Computed values

EuF2 (Fm-3m) was studied in revPBE (remark: without LO-TO splitting), where its top optical phonon equals 253 cm⁻¹.
zincblende gallium nitride (F-43m, No. 216) was studied in HSE06+D3, where its calculated least direct gap equals 3.17 eV. Experiment gives GaN (F-43m) a band gap of 3.3 eV (zincblende, 0 K, direct).
B1 scandium nitride was studied in r2SCAN meta-GGA, where its lattice constant a equals 4.508 Å. Experiment gives ScN (Fm-3m) a = 4.502 Å (rocksalt).
langbeinite thallium cadmium sulfate was studied in r2SCAN meta-GGA, where its energy of formation equals -1.48 eV per atom.